Simulation summary

α-cristobalite SiO2(101) surface with 4.9 single silanol groups per nm², O atom (in C2H8AlHfO3; bonded to Al and Hf; accepting an H bond from O) of the adsorbed product of the step Hf-O-H* + AlMe3 → Hf-O-AlMe2* + CH4 (earlier: HfCl4 binds at O-H and loses Cl as HCl, then H2O replaces the grafted group's Cl with OH, releasing HCl (three times)), coverage 0.61 per nm²
functional: PBEsol ΔSCF on r2SCAN+rVV10 geometries
remark: its lab check passed, but had no case like this; the product may have lower forms
O 1s core ionization energy (relative to the vacuum level of the surface with no adsorbate, calibrated using one experimental peak): 536.15 eV
O 1s CLS relative to the substrate component: -1.80 eV